[r²SCAN] Fe3Pt4Al (P4/mmm): V/N = 14 Å3/atom
[a hydrogen-like model (on r2SCAN+rVV10's band mass)] 3C-SiC (F-43m), N on C's site (remark: a hydrogen-like estimate): dopant donor level below the CBM = 0.04 eV, deepest defect transition level, from the nearer of the VBM and CBM = 0.04 eV
[r²SCAN] Ga4CuV2 (P4/mbm): V/N = 15 Å3/atom
[r²SCAN] Hf29InN40 (Cm): formation energy from the elements = -1.8 eV per atom
[r²SCAN] BiSr2LiSe (P4/nmm): modulus of rigidity = 25 GPa, elastic modulus = 61 GPa
[HSE06] Fe2NiO4 (I-42d): computed E_g (direct) = 3.43 eV
[r2SCAN+rVV10] La3Ga2Se7 (P21): net spin moment = 0.0 μB per atom
[r²SCAN] Lu4Ba3O9 (R3): volumetric mass density = 8.07 g cm⁻³, energy relative to competing phases = -12 meV atom⁻¹, cohesive energy = 6.55 eV per atom
[r²SCAN] Be2SiS2Br4 (100) (Ibam): surface energy = 0.0 J m⁻²
[DD-r2SCANH with spin-orbit coupling] Mg4TaNbN6 (C2): DD-r²SCANH direct–fundamental gap difference E_g,dir − E_g = 0.42 eV
[r²SCAN] AlAuCu (110) (I4mm), slab: large: H adsorption energy (r2SCAN) = 0.15 eV, CO adsorption energy (r2SCAN) = -0.62 eV, atomic hydrogen adsorption energy minus CO adsorption energy from the r²SCAN meta-GGA = 0.76 eV
[r2SCAN+rVV10] Ga7In2Te9 (C2/m): volumetric mass density = 4.98 g cm⁻³, energy relative to competing phases = 29 meV atom⁻¹, cohesive energy = 3.10 eV per atom
[r²SCAN] W2Y4CaO12 (C2/m), v_W[0] center, W-rich conditions: energy of formation = 4.0 eV
[r²SCAN] CuSc23Se24S24 (P1): bulk modulus B_0 = 54 GPa
[r2SCAN+rVV10] NaCdIn3P6S18 (R3): volumetric mass density = 3.15 g cm⁻³, energy relative to competing phases = 0 meV atom⁻¹, cohesive energy = 3.56 eV per atom
[the study of doping limits (r2SCAN, against HSE06's band edges)] CuGaAlO6P (Cc): p-type doping limit relative to the valence band maximum = -1.09 eV, n-type doping limit below the CBM = 1.56 eV